crystal & system & method & remark & ¹¹⁵In NQCC (C_Q) [MHz] & EFG asymmetry parameter η \\
\hline
low-density non-crystalline InGaZnO$_4$ (mass density 5.53 g/cm³) & In atom (with a share of the trapped electrons; neighbours O at 2.09, 2.15, 2.22 and 2.28 Å; nearest metal In at 2.68 Å; 4.54 Å from the defect) at an O vacancy holding one H (charge -1; as H on metal; the missing O was bonded to 1 In, 1 Ga and 1 Zn; nearest metals Ga at 1.8 Å, Zn at 1.9 Å, In at 2.6 Å, Ga at 2.8 Å and Ga at 3.4 Å) & LAK on r2SCAN geometries & such values missed their lab check, which had only other elements; a learned potential made the glass; metals trap two of the electrons, and in HSE06 such forms are almost never as stable as charge +1 & -246 & 0.55 \\